Calculated properties

r2SCAN gives CaCo₂BeB₂ in Cmmm, orthorhombic a volumetric mass density of 4.99 g/cc, an E_coh per atom of 4.71 eV/atom and an electronic DOS g(EF) of 0.27 per eV per atom.
r2SCAN+U gives FeS₂O₇ in C2, monoclinic a volumetric mass density of 3.07 g/cc.
r2SCAN+rVV10 predicts that Cr₂O₃F₃ in Fdd2, orthorhombic has a volumetric mass density of 3.65 g/cc, an energy above the lowest-energy combination of other phases of 155 meV/atom and an E_coh per atom of 4.60 eV/atom.
r2SCAN gives Li₂BaSrN₂ in P4̄m2, tetragonal a volumetric mass density of 3.84 g/cc and an E_coh per atom of 3.31 eV/atom.